First-principles data

Pd2AuCu2 (Cmcm)
functional: LDA
density of states within about 0.4 eV of the Fermi level: 0.630 states/eV per atom

Sr$_{2}$PtIn$_{6}$ (P$\bar{3}$m1), (10$\bar{1}$0) face, 5.7 Å film
functional: HSE06
remark: doubtful: it includes the strain energy of another functional's geometry
surface energy: 0.49 J/m²

PuCu$_{2}$Si$_{2}$ (I4/mmm), (100) face, 5.9 Å film
functional: PBEsol
remark: not the ground state
surface energy: 1.86 J/m²

CaMgCu (P31m), V$_{Mg}^{×}$ defect, 27-atom cell
functional: r2SCAN
mean outward shift of the defect site's first shell of neighbours: 0.013 Å
largest shift of a host atom: 0.301 Å